Calculations on rhombohedral YbNb(BO₃)₂ (R-3) with r2SCAN meta-GGA yield a states at Fermi level with spin-orbit coupling of 0.59 per eV per atom. With r2SCAN meta-GGA, we obtain for hexagonal Na₂LiAu₃ (P6₃/mmc) a states at Fermi level with spin-orbit coupling of 0.26 per eV per atom. With r2SCAN meta-GGA, we obtain for Co3Ni3Pt (P63/m) a states at Fermi level with spin-orbit coupling of 0.89 per eV per atom and a cohesive energy with spin-orbit coupling of 4.70 eV/atom. Calculations on monoclinic BaYNiTe₃ (C2/m) with r2SCAN+rVV10 yield a states at Fermi level with spin-orbit coupling of 0.27 per eV per atom. With r2SCAN+rVV10, we obtain for Cd2SnGeAs4 (I-42m) a states at Fermi level with spin-orbit coupling of 0.05 per eV per atom. Calculations on tetragonal ScTaGa (P4/nmm) with r2SCAN meta-GGA yield a states at Fermi level with spin-orbit coupling of 0.35 per eV per atom. Calculations on rhombohedral Sc₄Ru₃Sn (R-3m) with r2SCAN meta-GGA yield a states at Fermi level with spin-orbit coupling of 0.44 per eV per atom. With r2SCAN meta-GGA, we obtain for hexagonal Hf₄ZnC₂As (P-6m2) a states at Fermi level with spin-orbit coupling of 0.52 per eV per atom. Calculations on hexagonal CaLaNi₆Pt₂B₂ (P6/mmm) with r2SCAN meta-GGA yield a states at Fermi level with spin-orbit coupling of 0.28 per eV per atom and a cohesive energy with spin-orbit coupling of 5.21 eV/atom. Calculations on monoclinic La₂Ir₂Si₂C (C2/m) with r2SCAN meta-GGA yield a states at Fermi level with spin-orbit coupling of 0.54 per eV per atom and a cohesive energy with spin-orbit coupling of 6.20 eV/atom. Calculations on FeCo2Pt5 (Pbam) with r2SCAN meta-GGA yield a states at Fermi level with spin-orbit coupling of 0.64 per eV per atom and a cohesive energy with spin-orbit coupling of 5.14 eV/atom. With r2SCAN meta-GGA, we obtain for hexagonal HfBe₂ (P6/mmm) a states at Fermi level with spin-orbit coupling of 0.50 per eV per atom and a cohesive energy with spin-orbit coupling of 4.74 eV/atom.